compound  space group  case  method  remark  result
Ag2Al2S3Te  C2  -0.8% uniaxial strain along [001]  HSE06 hybrid DFT  -  calculated minimum vertical band gap 2.652 eV; strain energy per atom 0.199 meV per atom; uniaxial tensile stress (negative in compression) -0.331 GPa
double perovskite NaLa2TaO6  -  +1.6% biaxial strain in the (100) plane  revTPSS  -  calculated minimum vertical band gap 4.227 eV
FeIrO4  I41md, No. 109  -  HSE06 hybrid DFT  doubtful  calculated minimum vertical band gap 1.344 eV
In7Te10  R32, No. 155  at 6 GPa  GW (G0W0@r2SCAN)  -  calculated minimum vertical band gap 1.681 eV